Computed values

MnCoNi₂Ge₂ (P3m1, No. 156) | DFT (r2SCAN) | magnetization M: 0.00 μB per atom
CaRu₂O₅ (Pnma, No. 62), without spin polarization | DFT (r2SCAN) | E_form: -1.69 eV per atom
LuRu₂Sn (Fm-3m, No. 225) | DFT (r2SCAN) | E_form: -0.43 eV per atom
Bi₃RhZrIr₃O₁₄ (R-3m, No. 166), (11-20) surface | DFT (PBEsol) | WF: 4.56 eV
HfMo₂O₆ (P4₂/mnm, No. 136) | DFT (r2SCAN) | mean atomic volume: 11.8 Å^3/atom
Sc₂O₂(SeO₃) (P-1, No. 2), without spin polarization | r²SCAN+rVV10 | ρ: 3.80 g/cc | cohesive energy of the solid: 5.81 eV per atom
Ac₂NI₃ (P-1, No. 2) | hybrid DFT (HSE06) | theoretical minimum vertical gap between the valence and conduction bands: 3.87 eV
BaMoO₃ (P4/mmm, No. 123) | r²SCAN+U | ρ: 6.89 g/cc | decomposition energy (negative if stable): 20 meV/atom | electronic density of states at the Fermi level N(EF): 0.14 per eV per atom [observed: BaMoO3 (cubic perovskite, Pm-3m): density = 7.08 g/cm³ (theoretical density)]
MgHfVN₃ (C2/m, No. 12), double counting: fixed, bands: pbesol, kelvin: 600 | PBEsol+DMFT at 600 K with a fixed double counting, paramagnetic | Eg (DMFT, paramagnetic): 0.0 eV | m*/m_DFT from DMFT: 2.08 | γ_DMFT per f.u.: 9.9 mJ/(mol K²) | largest dynamically screened local magnetic moment along a single axis in the paramagnetic phase (DMFT): 0.88 Bohr magnetons | largest single-axis instantaneous local moment from dynamical mean-field theory: 1.91 Bohr magnetons
TaRuAs (Pnma, No. 62) | DFT (r2SCAN) | E_form: -0.44 eV per atom
MgVCr₂C₂ (P6₃/mmc, No. 194) | DFT (r2SCAN) | B0: 135 GPa
Co₂TiIn (Fm-3m, No. 225), (331) surface | DFT (r2SCAN) | specific surface energy: 2.24 J m⁻²
RuOs₂O₆ (P4₂/mnm, No. 136), face: (1 1 0) | the study of a magnetic slab (r²SCAN) | surface moment enhancement Δm of the element with the largest magnetic moment: -0.37 Bohr magnetons
V₅Co₂ (I4/mmm, No. 139) | DFT (r2SCAN) | mean atomic volume: 12.5 Å^3/atom
C₅H₄ (P2₁/m, No. 11), (001) surface | r²SCAN+rVV10 | specific surface energy: 0.12 J m⁻²
Nb₂Cr₃C₄ (R-3m, No. 166), double counting: fixed, bands: pbesol, kelvin: 600 | PBEsol+DMFT at 600 K with a fixed double counting | DMFT magnetic-ion character of the band-edge states (lesser of the two edge values, 0 if there is no gap or a broad band defines it): 0.00 %